First-principles data

compound, case, theory, remark, result
a Si dangling bond (backed by three N) near the interface of Si3N4 on GaN(1-100), "4.5 Å into the amorphous Si3N4 from interface 1, total charge 0, reaction: Si• + H2 → Si-H + H", r²SCAN+rVV10, "one path at one site in one model; the released atom ends up bonded, not free; not checked against measurements", "initial-state energy, EIS, with the lone neutral dangling bond and H₂ in the gas phase as the energy zero 0.42 eV; saddle-point energy relative to the neutral dangling bond and H₂ at infinite separation 0.86 eV"
"Si• dangling bond, back-bonded to C, C and O, near the SiO₂/3C-SiC(001) interface", "0.8 Å into the 3C-SiC from interface 1, total charge 0, reaction: Si• + H2 → Si-H + H", LC-ωPBE, one path at one site in one model; may include a change elsewhere in the stack; the reactants have a lower arrangement; the same calculation in HSE06 missed its lab check, "initial-state energy, EIS, with the lone neutral dangling bond and H₂ in the gas phase as the energy zero 0.88 eV"